First-principles data

Formula & Symmetry & Case & Functional & Remark & Result \\
\hline
Sr3CaO4 & Cmmm & N on O's site, site 4h at 0.26 0 0.5 & r²SCAN with HSE06 band edges & - & zero phonon line (hole capture at charge -1) 2.47 eV; relaxation energy (hole capture at charge -1) 0.89 eV; mean phonon energy (hole capture at charge -1) 44 meV; lower bound on the Huang Rhys factor (hole capture at charge -1) 20.2; classical barrier to nonradiative capture (hole capture at charge -1) 0.71 eV; emission peak if radiative (hole capture at charge -1) 1.58 eV \\
Ga3CuAs2Se2 & P-4m2, #115 & As-on-Se antisite (AsSe), under the most favorable growth conditions for the defect & r²SCAN with HSE06 band edges & further charges may be stable & formation energy with Fermi level in mid gap 0.54 eV \\
Ba2LaTaO6 & C2/m & F on O's site, site 4i at 0.27 0 0.2 & r²SCAN with HSE06 band edges & further charges may be stable & transition level above valence band (+1/0) 4.84 eV; transition level below conduction band (+1/0) 0.25 eV \\
CaSiB2O6 & R-3, #148 & N-on-O substitution (NO) & HSE & - & transition level above valence band (+1/0) 1.28 eV; transition level below conduction band (+1/0) 6.57 eV; transition level above valence band (0/-1) 3.48 eV; transition level below conduction band (0/-1) 4.37 eV \\
MgCu2SiTeSe3 & Cm, #8 & Te vacancy (VTe) & r²SCAN with HSE06 band edges & further charges may be stable & transition level above valence band (+2/+1) 0.17 eV; transition level below conduction band (+2/+1) 1.61 eV; transition level above valence band (+1/0) 0.42 eV; transition level below conduction band (+1/0) 1.35 eV \\
(110) InKTe2 surface & I4/mcm, #140 & terminated by a half layer of K, with Te beneath & r²SCAN+rVV10 & - & tensile surface stress averaged over directions 0.1 N/m \\
InGaZnO4 & P2/m & N on O's site next to a vacancy of Zn, an ordered alloy & PBE0 & N_O–v_Zn(+2) can rearrange into a lower defect; the host may rearrange around N_O–v_Zn(+2); N_O–v_Zn can rearrange into a lower defect; N_O(+4) may not be converged & binding energy (positive if they attract) (N_O(+4) + v_Zn(-2) → N_O–v_Zn(+2)) 4.59 eV \\
RuYSi & Pnma, #62 & neutral Y vacancy (VY), yttrium chemical potential at its upper limit & r²SCAN & - & formation energy 3.52 eV \\